* 2×1 reconstruction of the clean Ge(001) surface, reaction SiH3CH3(g) → SiH2CH3* + H* (dissociative adsorption; SiH2CH3 goes to the Ge atom and H to the B atom) at the two atoms of one dimer (bare Ge and bare B), lateral cell area of 2.56 nm²: r2SCAN+rVV10 (remark: not checked against measurements) energy of reaction, from isolated reactants to product -1.76 eV
* clean W(110), reaction Zr(NMe2)4 → Zr(NMe2)3* + NMe2* (Zr(NMe2)4 = tetrakis(dimethylamido)zirconium) at a full inhibitor layer of butanethiol (bound by BuSH → C4H9* + S* + ½ H2; 2.7 per nm²), 1.48 nm² supercell, gas pressure 10 Pa: transition-state theory on r2SCAN+rVV10 (remark: not checked against measurements; from a constrained structure, not a true saddle; the inhibitors move aside, over an unknown barrier; the top may be a constrained point on the way into the layer; with estimated vibrations) log10 of the prefactor of the reaction from the adsorbed state in s⁻¹ at 250 °C 8.4, log10 of the rate constant from the adsorbed state in s⁻¹ at 250 °C 1.4
* gas-phase ligand-exchange reaction WCl6 + SiH2I2 → WCl5I + SiH2ClI: transition-state theory with Eckart tunneling on ωB97M-V//ωB97X-D3(BJ) (remark: not checked against measurements) log₁₀ of the second-order rate constant (cm³ molecule⁻¹ s⁻¹) in the infinite-pressure limit at 100 °C -34.6, log₁₀ of the second-order rate constant (cm³ molecule⁻¹ s⁻¹) in the infinite-pressure limit at 200 °C -30.5, log₁₀ of the second-order rate constant (cm³ molecule⁻¹ s⁻¹) in the infinite-pressure limit at 300 °C -27.8, log₁₀ of the second-order rate constant (cm³ molecule⁻¹ s⁻¹) in the infinite-pressure limit at 400 °C -25.8
* thermal ALD of TiSi on Si-terminated TiSi(210) (axes b < c < a) from TiBr4, then Si2Cl6, then H2, doses: 10 Pa for 2 s then 100 Pa for 10 s then 100 Pa for 10 s, with 5 s purges: a mean-field microkinetic model on r2SCAN+rVV10//rev-vdW-DF2 (worse than guessing on published processes) (remark: this model missed its lab check; no growth of TiSi; that may be false, as this functional puts deposition too far uphill) net Si loading per cycle at T = 100 °C 0.00 atoms/nm², net Ti loading per cycle at T = 100 °C 0.00 atoms/nm²
* (111)-oriented silicon in which every top surface atom carries one H atom, etch step (*Si)3Si• + SF4(g) → (*Si)3SiF + SF3(g) (the dangling bond taking F from SF4), 1.15 nm² slab model: RPBE//r2SCAN+rVV10 (remark: r2SCAN+rVV10 missed its lab check on barriers; semilocal DFT tends to lower or remove radicals' barriers) activation energy from the adsorbed state 0.43 eV, barrier height relative to the separated reactants 0.57 eV, energy barrier for the back reaction from the adsorbed product complex 2.24 eV, overall energy barrier (largest increase from any state to a subsequent one, including desorption) 0.57 eV
* amorphous InGaZnO4, O atom (neighbours Ga at 1.81 Å (which has 4 O), Ga at 1.94 Å (5 O), In at 2.07 Å (5 O)), defect-free, melt-quenched sample 6, broadened by 1 eV, energy scale aligned to the experimental peak of ZnO: r2SCAN with a full core hole (remark: not checked against measurements; a learned potential made the glass) oxygen K-edge photoabsorption cross section at peak 1 of 4 1.08 Mb, O K-edge XAS peak cross-section (peak 2 of 4) 0.69 Mb, maximum cross-section of the 3rd of 4 peaks in the O K-edge absorption spectrum 0.77 Mb, O K-edge XAS intensity at the top of peak 4 of 4 (as a cross section) 0.57 Mb
* the reactant complex of the gas-phase reaction MoCl5 + Si(OCH3)(OSiH3)3 → Mo(OSi(OSiH3)3)Cl4 + CH3Cl, doublet; second reactant: a molecular model of a methoxy group; surface modeled: silica: ωB97X-D3(BJ) r(Mo–Cl) of the scissile bond 2.30 Å, Mayer bond order for the molybdenum–chlorine bond that undergoes cleavage in the reaction 1.12, r(C–O) of the scissile bond 1.45 Å, Mayer bond order for the carbon–oxygen bond that undergoes cleavage in the reaction 0.81, Mo-O internuclear distance for the bond formed in going from reactants to products 2.27 Å, Mayer bond index of the Mo-O bond that the reaction creates 0.23
* reaction CH2C* → CH2* + C* on Sc/Si-terminated ScSi(010) (axes c < a < b): harmonic transition-state theory on RPBE//rev-vdW-DF2 (remark: the program warned about an electronic state) log10(k_1/s⁻¹), forward step, T = 200 °C -5.1, log10(k_1/s⁻¹), forward step, T = 300 °C -1.9, log10(k_1/s⁻¹), forward step, T = 400 °C 0.4, base-10 logarithm of the per-site reverse rate constant in s⁻¹ at 300 °C and unit coverages 7.5
* H_i defect in amorphous In-Ga-Zn oxide, cation ratio In:Ga:Zn = 1:3:6, 154-atom supercell, sample 5, E_F at the CBM, referenced to ½H2: HSE06 (remark: a learned potential made the glass; the activation energy is too high, to judge by measurements) E_f + E_m (lowest formation energy, long-range migration barrier), q = +1 0.46 eV
* dissociation of adsorbed SiFI into SiF* and I* on Si-terminated NbSi2(10-12): harmonic transition-state theory on optB88-vdW//rev-vdW-DF2 (remark: the same calculation in rev-vdW-DF2 missed its lab check on barriers) log10(k_1/s⁻¹), forward step, T = 200 °C 11.6, log10(k_1/s⁻¹), forward step, T = 300 °C 11.7, log10(k_1/s⁻¹), forward step, T = 400 °C 11.8, base-10 logarithm of the per-site reverse rate constant in s⁻¹ at 300 °C and unit coverages 4.5
* polar Pca2₁ phase of ZrO2 with 12.5 cat.% Tm and compensating vacancies on 3.12% of O sites, fully relaxed (zero stress), one Zr28Tm4O62 SQS realization, single ferroelectric domain, Voigt axes 1 ∥ long lattice vector and 3 ∥ P counted from fluorite: PBEsol (remark: not checked against measurements; functionals disagree widely) piezoelectric tensor element e33 -0.46 C/m²
* a-SiO2 with an OH site density of 4.1 sites/nm², reaction [C4H12NSi]* + Ru(chd)(CO)3 → [C4H12NSi]Ru(chd)(CO)2* + CO (Ru(chd)(CO)3 = tricarbonyl(1,3-cyclohexadiene)ruthenium) at a full inhibitor layer of bis(dimethylamino)dimethylsilane (bound by SiMe2(NMe2)2 + H* → SiC4H12N* + C2H7N; 2.1 per nm²), 1.45 nm² supercell, gas pressure 10 Pa: transition-state theory on r2SCAN+rVV10 (remark: not checked against measurements; an unconfirmed saddle; one patch of a glass that a learned potential made; the slab has a lower form; with estimated vibrations) Arrhenius activation energy of the surface reaction starting from the adsorbed state at 250 °C 1.94 eV, log10 of the prefactor of the reaction from the adsorbed state in s⁻¹ at 250 °C 13.9, log10 of the rate constant from the adsorbed state in s⁻¹ at 250 °C -4.7, lg(k_rev/s⁻¹), T = 250 °C 7.9, log10 of the reaction probability at 250 °C -16.8